{"compound": "Cs2HfF4Cl2", "space_group": "C2/m, no. 12", "system": "point defect Te_Cl, 1 in 8", "method": "GGA-PBEsol", "total spin moment per cell [μB]": 1, "largest atomic spin magnetic moment [μB]": 0.574}
{"compound": "GeS2", "space_group": "Fdd2, no. 43", "system": "point defect Co_Ge (site 1 of 2), 1 in 12", "method": "GAM", "total spin moment per cell [μB]": 3, "largest atomic spin magnetic moment [μB]": 1.912}
{"compound": "Mg5CuNi2O8", "space_group": "P4/mmm, no. 123", "system": "neutral point defect v_Ni (site 1 of 2), 32-atom cell", "method": "HSE", "total spin moment per cell [μB]": 3.801, "largest atomic spin magnetic moment [μB]": 1.715}
{"compound": "pyrite-type PbO2", "space_group": "Pa-3, no. 205", "system": "point defect Mg_Pb, 25% Mg", "method": "TASK", "total spin moment per cell [μB]": 2, "largest atomic spin magnetic moment [μB]": 0.244}
{"compound": "Sc4InGa3N8", "space_group": "P3m1, no. 156", "system": "neutral point defect v_Ga (site 2 of 3), 48-atom cell", "method": "DD-RSH-CAM", "total spin moment per cell [μB]": 3, "largest atomic spin magnetic moment [μB]": 0.713}
{"compound": "SrCaTi2O6", "space_group": "I-42m, no. 121", "system": "neutral point defect v_Ti, 40-atom cell", "method": "GGA-PBEsol", "total spin moment per cell [μB]": 3.997, "largest atomic spin magnetic moment [μB]": 0.362}
{"compound": "KAgCdS2", "space_group": "P2/c", "system": "neutral Ag-on-Cd antisite, 30-atom cell", "method": "EV93", "total spin moment per cell [μB]": 1, "largest atomic spin magnetic moment [μB]": 0.189}
{"compound": "Ba3Fe2O5Te", "space_group": "P4/mmm, no. 123", "system": "point defect P_O (site 2 of 2), 1 in 15", "method": "HSE", "remark": "not the ground state", "total spin moment per cell [μB]": 28.34, "largest atomic spin magnetic moment [μB]": 4.049}
{"compound": "CoPtNi2Al2", "space_group": "P4mm, no. 99", "system": "point defect Ru_Co, 1 in 4", "method": "r²SCAN", "remark": "doubtful", "total spin moment per cell [μB]": 6.318}
{"compound": "CaFeTaO5", "space_group": "C2/c", "system": "neutral Fe-on-Ca antisite, 32-atom cell", "method": "LDA", "total spin moment per cell [μB]": 4, "largest atomic spin magnetic moment [μB]": 3.711}
{"compound": "WSnS4", "space_group": "P-3m1, no. 164", "system": "point defect P_S (site 3 of 4), 1 in 24", "method": "HSE06+D3(BJ)", "remark": "doubtful", "total spin moment per cell [μB]": 0.500, "largest atomic spin magnetic moment [μB]": 0.149}
{"compound": "CsCeS2", "space_group": "R-3m", "system": "Se substituting for S, 1 in 14", "method": "r²SCAN", "total spin moment per cell [μB]": 7, "largest atomic spin magnetic moment [μB]": 0.982}
{"compound": "UCoO4", "space_group": "Imma, no. 74", "system": "point defect Cr_Co, 1 in 4", "method": "LDA+U", "total spin moment per cell [μB]": 13, "largest atomic spin magnetic moment [μB]": 2.401}
{"compound": "As2Se3", "space_group": "C2/m", "system": "Ru substituting for As (6-fold site), 1 in 12", "method": "r²SCAN", "remark": "doubtful: the moment doesn't fit the electron count, so bands are partly filled on this k-mesh", "total spin moment per cell [μB]": 0.749, "largest atomic spin magnetic moment [μB]": 0.398}
{"compound": "InGa4NAs4", "space_group": "R3m, no. 160", "system": "point defect Cd_Ga (site 1 of 4), 1 in 16", "method": "r²SCAN", "remark": "doubtful", "total spin moment per cell [μB]": 0.419, "largest atomic spin magnetic moment [μB]": 0.043}
{"compound": "CmSe2", "space_group": "P4/nmm, no. 129", "system": "point defect Br_Se (8-fold site), 1 in 16", "method": "HISS", "remark": "doubtful", "total spin moment per cell [μB]": 55.22}
{"compound": "ScInGaN3", "space_group": "C2, no. 5", "system": "neutral point defect v_In (site 1 of 2), 36-atom cell", "method": "r²SCAN", "total spin moment per cell [μB]": 2.936, "largest atomic spin magnetic moment [μB]": 0.422}
{"compound": "RbTlS", "space_group": "R3m, no. 160", "system": "point defect Ra_Rb, 1 in 12", "method": "r2SCAN+D3(BJ)", "total spin moment per cell [μB]": 1, "largest atomic spin magnetic moment [μB]": 0.093}
{"compound": "NaBC", "space_group": "P6_3/mmc, no. 194", "system": "point defect Sr_Na, 12.5% Sr", "method": "GGA-PBEsol", "remark": "doubtful", "total spin moment per cell [μB]": 0.333, "largest atomic spin magnetic moment [μB]": 0.043}
{"compound": "CrGaF4", "space_group": "C2/c, no. 15", "system": "point defect Ge_Ga, 1 in 6", "method": "GGA-PBEsol", "total spin moment per cell [μB]": 19, "largest atomic spin magnetic moment [μB]": 2.647}
{"compound": "BaSr2CrF8", "space_group": "P-1, no. 2", "system": "neutral point defect v_Sr, 36-atom cell", "method": "LDA+U", "total spin moment per cell [μB]": 10, "largest atomic spin magnetic moment [μB]": 3.767}
{"compound": "In5Ga3P6As2", "space_group": "Pm, no. 6", "system": "neutral point defect v_P (site 5 of 6), 32-atom cell", "method": "GGA-PBEsol", "remark": "doubtful", "total spin moment per cell [μB]": 0.446, "largest atomic spin magnetic moment [μB]": 0.040}
{"compound": "Cs5F4Cl", "space_group": "C2/m, no. 12", "system": "neutral point defect H_i, 30-atom cell", "method": "LDA", "remark": "doubtful", "total spin moment per cell [μB]": 0.000, "largest atomic spin magnetic moment [μB]": 0.000}
{"compound": "La2NiZnO6", "space_group": "C2/m, no. 12", "system": "neutral point defect H_i, 40-atom cell", "method": "r2SCAN+rVV10", "total spin moment per cell [μB]": 1, "largest atomic spin magnetic moment [μB]": 0.820}
{"compound": "HgZn3S3Se", "space_group": "P3m1, no. 156", "system": "point defect Ag_Hg (next to 4 S), 25% Ag", "method": "PBEsol+D3(BJ)", "remark": "doubtful", "total spin moment per cell [μB]": 0.010, "largest atomic spin magnetic moment [μB]": 0.003}
{"compound": "MgCoF5", "space_group": "C2/c, no. 15", "system": "neutral point defect v_Co, 28-atom cell", "method": "r²SCAN", "remark": "not the ground state", "total spin moment per cell [μB]": 15, "largest atomic spin magnetic moment [μB]": 3.381}
{"compound": "CsH2N", "space_group": "P1", "system": "C substituting for N, 1 in 8", "method": "BLYP", "total spin moment per cell [μB]": 1, "largest atomic spin magnetic moment [μB]": 0.727}
{"compound": "S", "space_group": "P3_2, no. 145", "system": "point defect Co_S (site 2 of 2), 1 in 27", "method": "LDA", "total spin moment per cell [μB]": 3, "largest atomic spin magnetic moment [μB]": 1.843}
{"compound": "Cs6Na3Ir3O2Cl16", "space_group": "P-1, no. 2", "system": "far pair", "method": "r²SCAN", "total spin moment per cell [μB]": 2, "largest atomic spin magnetic moment [μB]": 0.490, "pair interaction energy E_int (negative values indicate attraction) [eV]": -0.056}
{"compound": "Na4Ag2PSb", "space_group": "Amm2", "system": "Si substituting for Sb, 1 in 4", "method": "r2SCAN+D3(BJ)-ATM", "total spin moment per cell [μB]": 1, "largest atomic spin magnetic moment [μB]": 0.249}
{"compound": "MnFe2Al", "space_group": "I4/mmm, no. 139", "system": "point defect Si_Al, 1 in 8", "method": "r²SCAN", "remark": "doubtful: the moment doesn't fit the electron count, so bands are partly filled on this k-mesh", "total spin moment per cell [μB]": 2.127, "largest atomic spin magnetic moment [μB]": 3.158}
{"compound": "PbMn2Br6", "system": "Cl substituting for Br (next to 3 Mn) in a sheet, 1 in 18", "method": "BEEF-vdW", "total spin moment per cell [μB]": 30, "largest atomic spin magnetic moment [μB]": 4.470}